[PBEsol ΔSCF on r2SCAN geometries] monoclinic ZrO₂, point defect Hᵢ, charge -1, atom: Zr with 1 H at 2.00 Å and 7 O at 2.07 to 2.36 Å, 2.0 Å from the defect (remark: such values missed their lab check, which had only other elements): Zr 3d BE shift vs. pristine crystal = -0.51 eV